Computed values

crystal	symmetry	case	functional	remark	result
Sr2Ca(AsO4)2	R-3m, no. 166	holes	r2SCAN + spin-orbit coupling	-	Seebeck coefficient at 300 K (doping 1e+18 per cm³) 722 μV/K; Seebeck coefficient at 300 K (doping 1e+19 per cm³) 524 μV/K; Seebeck coefficient at 300 K (doping 1e+20 per cm³) 328 μV/K; Seebeck coefficient at 300 K (doping 1e+21 per cm³) 152 μV/K
TeSe2	C2	electrons	HSE06 + spin-orbit coupling	-	Seebeck coefficient at 300 K (doping 1e+18 per cm³) -338 μV/K; Seebeck coefficient at 300 K (doping 1e+19 per cm³) -157 μV/K; Seebeck coefficient at 300 K (doping 1e+20 per cm³) -69 μV/K; Seebeck coefficient at 300 K (doping 1e+21 per cm³) -53 μV/K
AgRhS2	R-3m	holes	r2SCAN + spin-orbit coupling	The undoped crystal's own electrons and holes change the coefficient by 10 μV/K or more up to 10¹⁸ per cm³ at 600 K and up to 10¹⁹ at 900 K, and the second set's often at heavier doping and lower temperature too. Those values, of which some even have their sign reversed, hang on the gap, and on giving electrons and holes the same relaxation time. r2SCAN usually makes a gap too narrow. HSE06 gives these bands a gap of 1.64 eV	Seebeck coefficient at 300 K (doping 1e+18 per cm³) 697 μV/K; Seebeck coefficient at 300 K (doping 1e+19 per cm³) 499 μV/K; Seebeck coefficient at 300 K (doping 1e+20 per cm³) 302 μV/K; Seebeck coefficient at 300 K (doping 1e+21 per cm³) 120 μV/K
Y3Mg2Sb3O14	R-3m, no. 166	electrons	HSE06 + spin-orbit coupling	-	Seebeck coefficient at 300 K (doping 1e+18 per cm³) -376 μV/K; Seebeck coefficient at 300 K (doping 1e+19 per cm³) -188 μV/K; Seebeck coefficient at 300 K (doping 1e+20 per cm³) -57 μV/K
Cu2MoO4	Fd-3m, no. 227	electrons	HSE06 + spin-orbit coupling	-	Seebeck coefficient at 300 K (doping 1e+18 per cm³) -672 μV/K; Seebeck coefficient at 300 K (doping 1e+19 per cm³) -475 μV/K; Seebeck coefficient at 300 K (doping 1e+20 per cm³) -285 μV/K; Seebeck coefficient at 300 K (doping 1e+21 per cm³) -148 μV/K
YAgSi	P-62m, no. 189	electrons	r2SCAN + spin-orbit coupling	The undoped crystal's own electrons and holes change the coefficient by 10 μV/K or more up to 10²⁰ per cm³ at 300 K, up to 10²¹ at 600 K and up to 10²¹ at 900 K, and the second set's often at heavier doping and lower temperature too. Those values hang on the overlap, and on giving electrons and holes the same relaxation time. r2SCAN can close a real gap. HSE06 gives these bands no gap	Seebeck coefficient at 300 K (doping 1e+18 per cm³) -18 μV/K; Seebeck coefficient at 300 K (doping 1e+19 per cm³) -18 μV/K; Seebeck coefficient at 300 K (doping 1e+20 per cm³) -21 μV/K; Seebeck coefficient at 300 K (doping 1e+21 per cm³) -14 μV/K
BaSi2O5	Pnma, no. 62	electrons	HSE06 + spin-orbit coupling	-	Seebeck coefficient at 300 K (doping 1e+18 per cm³) -400 μV/K; Seebeck coefficient at 300 K (doping 1e+19 per cm³) -210 μV/K; Seebeck coefficient at 300 K (doping 1e+20 per cm³) -68 μV/K
CaAlSiO4F	C2/c	holes	HSE06 + spin-orbit coupling	-	Seebeck coefficient at 300 K (doping 1e+18 per cm³) 659 μV/K; Seebeck coefficient at 300 K (doping 1e+19 per cm³) 461 μV/K; Seebeck coefficient at 300 K (doping 1e+20 per cm³) 269 μV/K; Seebeck coefficient at 300 K (doping 1e+21 per cm³) 119 μV/K